* ScAu [#221]: r2SCAN rms Fermi velocity 6.67 10⁵ m/s
* Ba3SnN [#194]: r2SCAN rms Fermi velocity 3.04 10⁵ m/s
* Ni2PdBe2 [I4/mmm]: r2SCAN rms Fermi velocity 5.28 10⁵ m/s